Calculated properties

CsPdH4 (P4/mmm) by r2SCAN+rVV10 → current spin polarization (I_maj − I_min)/(I_maj + I_min) 0.0 %, Fermi velocity 12.58 10⁵ m/s, lowest Drude plasma frequency in any crystal direction 1.10 eV, ρλ product 26.7 10⁻¹⁶ Ω m², best-axis ρλ product 18.4 10⁻¹⁶ Ω m², ρλ figure of merit along the least favorable axis 295.3 10⁻¹⁶ Ω m²
lead bromide chloride (PbBrCl) (P4/nmm) by r2SCAN+rVV10 → computed energy band gap 3.6 eV
ZrAuTl (F-43m) by r2SCAN, of the electrons alone → optical index n 4.796, birefringence 0.000
Th2Zn (I4/mcm) by r²SCAN → E_f -0.2 eV/atom
LiNdTi2O6 (Pbcm) by HSE06 (remark: 4f levels left out) → computed minimum direct energy gap 4.25 eV
KAlH2F2 (P4/mmm) by r2SCAN+rVV10 → net spin moment 0.0 μB/atom
Tb2Mg3Si3O12 (I4_1/acd) by r²SCAN → E_f -3.3 eV/atom
Sr4Cu3Zn (P-6m2) by r²SCAN → atomic volume 32 Å³ per atom
Cu2Ga2Te3Se (C2) by HSE06 → computed energy band gap 1.3 eV
Lu2O2IBr (Pmm2) by rev-vdW-DF2 → ρ_calc 6.72 g/cm3, decomposition energy (negative if stable) 48 meV/atom
BaPtSb (P-6m2), element: Sb by r2SCAN+rVV10, harmonic → one-dimensional root-mean-square displacement of antimony at 298 K from dispersion-corrected r2SCAN 0.106 Å
Li2MgSiS4 (Pnma) by r²SCAN → ρ_calc 1.78 g/cm3, cohesive energy 3.90 eV/atom